compound; case; theory; remark; magnitude of the energy change of the defect from one domain to the other [eV]
La in place of Hf paired with a vacancy of O at the 180° domain wall on (010) in polar orthorhombic (Pca21) HfO2; with the tetragonal pattern reversed and the polar layers in register, which is locally Pbca, charge +1, defect at (0, 0, 0) and (0.25, -0.25, -0.25) of the non-polar parent's cell, 3-fold O site, one defect per 53 Å² of wall; r2SCAN on r2SCAN+rVV10 geometries; "not checked against measurements; the defect's form is only metastable; uncorrected for its images' field, which can attract the wall; the defect changes its form as the wall passes"; 0.321
Si in place of Hf at the 180° domain wall on (010) in polar orthorhombic (Pca21) Hf0.5Zr0.5O2; with the tetragonal pattern kept and the polar layers in register, cations ordered in planes that alternate along c, at -2% biaxial strain across the polar axis, charge 0, defect at (0, 0, 0) of the non-polar parent's cell, one defect per 53 Å² of wall; r2SCAN on r2SCAN+rVV10 geometries; not checked against measurements; 0.001
Al in place of Hf at the head-to-tail 90° domain wall on (011) in polar orthorhombic (Pca21) HfO2; a twin that exchanges b and c, by the operation (a,c,b), charge -1, defect at (0, 0, 0) of the non-polar parent's cell, one defect per 74 Å² of wall; r2SCAN+rVV10; "not checked against measurements; the periodic cell distorts the wall's potential step; uncorrected for its images' field, which can attract the wall"; 0.000
polar orthorhombic Pca2₁ Hf0.5Zr0.5O2 with La on an Hf site paired with a vacant O site at the 180° domain wall on (100); with the tetragonal pattern reversed and the polar layers in register, cations ordered in planes that alternate along c, charge +1, defect at (0, 0, 0) and (-0.25, -0.25, -0.25) of the non-polar parent's cell, 3-fold O site, one defect per 51 Å² of wall; HSE06 on r2SCAN+rVV10 geometries; "not checked against measurements; the defect changes its form as the wall passes; uncorrected for its images' field, which can attract the wall"; 1.490
V_O at the 180° (100) DW in polar o-phase Hf0.5Zr0.5O2 (Pca2_1); with the tetragonal pattern reversed and the polar layers in register, cations ordered in planes that alternate along c, charge +1, defect at (0.25, 0.75, 0.25) of the non-polar parent's cell, 3-fold O site, one defect per 51 Å² of wall; PBEsol on r2SCAN+rVV10 geometries; "not checked against measurements; uncorrected for its images' field, which can attract the wall"; 0.005
proton bound to oxygen at the 180-degree domain wall on (100) in polar orthorhombic (Pca21) HfO2; with the tetragonal pattern kept and the polar layers in register, charge +1, defect at (0.25, 0.75, 0.25) of the non-polar parent's cell, 3-fold O site, one defect per 51 Å² of wall; HSE06 on r2SCAN+rVV10 geometries; "not checked against measurements; uncorrected for its images' field, which can attract the wall"; 0.007
polar orthorhombic Pca2₁ ZrO2 with Y on an Zr site paired with a vacant O site at the 180° domain wall on (010); with the tetragonal pattern kept and the polar layers in register, charge +1, defect at (0, 0, 0) and (-0.25, -0.25, 0.25) of the non-polar parent's cell, 3-fold O site, one defect per 54 Å² of wall; r2SCAN+rVV10; "not checked against measurements; uncorrected for its images' field, which can attract the wall"; 0.032
substitutional Y on the Hf site paired with one oxygen vacancy at the head-to-tail 90° (011) domain wall in Pca2₁ HfO2; a twin that exchanges b and c, by the operation (a,c,b), charge +1, defect at (0, 0, 0) and (0.25, -0.25, -0.25) of the non-polar parent's cell, 3-fold O site, one defect per 74 Å² of wall; PBEsol on r2SCAN+rVV10 geometries; "not checked against measurements; the periodic cell distorts the wall's potential step; uncorrected for its images' field, which can attract the wall"; 0.000
polar orthorhombic Pca2₁ Hf0.5Zr0.5O2 with Al on an Hf site paired with a vacant O site at the 180° domain wall on (010); with the tetragonal pattern kept and the polar layers in register, cations ordered in planes that alternate along c, charge +1, defect at (0, 0, 0) and (0.25, -0.25, -0.25) of the non-polar parent's cell, 3-fold O site, one defect per 53 Å² of wall; LDA on r2SCAN+rVV10 geometries; "not checked against measurements; uncorrected for its images' field, which can attract the wall"; 0.075
a vacancy of O at the 180° domain wall on (010) in polar orthorhombic (Pca21) HfO2; with the tetragonal pattern kept and the polar layers in register, charge +1, defect at (0.25, 0.75, 0.25) of the non-polar parent's cell, 3-fold O site, one defect per 53 Å² of wall; HSE06 on r2SCAN+rVV10 geometries; "not checked against measurements; uncorrected for its images' field, which can attract the wall"; 0.009
Sr substituting for Hf at the 180° domain wall on (010) in ferroelectric orthorhombic (Pca2_1) HfO2; with the tetragonal pattern kept and the polar layers in register, charge -2, defect at (0, 0, 0) of the non-polar parent's cell, one defect per 53 Å² of wall; r2SCAN on r2SCAN+rVV10 geometries; "not checked against measurements; uncorrected for its images' field, which can attract the wall"; 0.002
N substituting for O at the 180° domain wall on (100) in ferroelectric orthorhombic (Pca2_1) Hf0.5Zr0.5O2; with the tetragonal pattern kept and the polar layers in register, cations ordered in planes that alternate along c, charge -1, defect at (0.25, 0.75, 0.25) of the non-polar parent's cell, 3-fold O site, one defect per 51 Å² of wall; LDA on r2SCAN+rVV10 geometries; "not checked against measurements; uncorrected for its images' field, which can attract the wall"; 0.027
Y in place of Hf paired with a vacancy of O at the 180° domain wall on (010) in polar orthorhombic (Pca21) Hf0.5Zr0.5O2; with the tetragonal pattern kept and the polar layers in register, cations ordered in planes that alternate along c, charge +1, defect at (0, 0, 0) and (0.25, -0.25, 0.25) of the non-polar parent's cell, 3-fold O site, one defect per 53 Å² of wall; r2SCAN+rVV10; "not checked against measurements; uncorrected for its images' field, which can attract the wall"; 0.082